DFT results

We ran RPBE on H₂Se(ads) on clean Ru(0001) (coverage 0.99 per nm², intact) (remark: the same calculation in r2SCAN+rVV10 missed its lab check; at best metastable, as a reacted form is lower in r2SCAN+rVV10) and found that its adsorption energy (negative if bound) is -0.54 eV.